beta-Ga₂O₃ (C2/m, #12), beryllium–calcium defect pair (BeGa–CaGa), charge 0, on the Ga site with 4 O at 1.84 to 1.87 Å and the Ga site with 6 O at 1.94 to 2.08 Å, atom: Ca with 6 O at 2.15 to 2.43 Å, part of the defect by r2SCAN ΔSCF (remark: such values missed their lab check, which had only other elements) => Ca 2p core-level binding energy shift relative to substitutional Ca on the Ga site in charge state -1 1.07 eV, initial-state term of ΔEB(Ca 2p) (reference: Ca on the Ga site, defect charge -1) 1.12 eV, final-state component of the Ca 2p CLS (vs. Ca_Ga with q = -1) -0.05 eV